formula	space group	system	functional	remark	result
amorphous MoO3 with 4.1 OH per nm² (a model of molybdenum's native oxide) versus amorphous SiO2 with 4.1 OH per nm²	-	initial uptake of MoCl5 after the inhibitor butanethiol (100 Pa; a full layer wherever it stays), precursor at 10 Pa	transition-state theory on rev-vdW-DF2//r2SCAN+rVV10 (no better than guessing on published processes)	this method missed its lab check on sticking probabilities; first steps on ideal surfaces, not a film's selectivity; one patch of a glass that a learned potential made; the limits are for a further step that takes 1 s or no time; the slab has a lower form; this approach missed its lab check on selectivity; uptake on SiO2 may be too low; uptake on oxidised Mo is rough	lower-bound log₁₀ uptake-rate ratio, oxidised Mo/SiO2, at 250 °C -1.5; lower-bound log₁₀ uptake-rate ratio, oxidised Mo/SiO2, at 400 °C -10.3; upper limit of log10 of the uptake rate on oxidised Mo over that on SiO2 at 250 °C 1.9; upper limit of log10 of the uptake rate on oxidised Mo over that on SiO2 at 400 °C 2.3
gas-phase reaction PH2(NEt2) → PH + HNEt2	-	-	CCSD(T)//PBE0-D3(BJ)	not checked against measurements	reaction enthalpy change, ΔH_rxn (298 K) 196.1 kJ mol⁻¹
CHNH2(a) → CNH2(a) + H(a) on Al3Sc(111)-Al/Sc	-	-	harmonic transition-state theory on r2SCAN+rVV10//rev-vdW-DF2	the same calculation in rev-vdW-DF2 missed its lab check on barriers	log10 of the forward rate constant in s⁻¹ at 200 °C 0.1; log10 of the forward rate constant in s⁻¹ at 300 °C 2.5; log10 of the forward rate constant in s⁻¹ at 400 °C 4.2; log10(k_rev/s⁻¹) at 300 °C, per site at unit coverages 6.2
LaPdP	P6_3/mmc	after r2SCAN structural relaxation	LAK	-	areal ballistic conductance for transport normal to the (0001) plane 0.0511 ×10¹⁵ S/m²; areal ballistic conductance for transport normal to the (10-10) plane 0.107 ×10¹⁵ S/m²; areal ballistic conductance for transport normal to the (11-20) plane 0.106 ×10¹⁵ S/m²; areal ballistic conductance for transport normal to the (10-11) plane 0.0999 ×10¹⁵ S/m²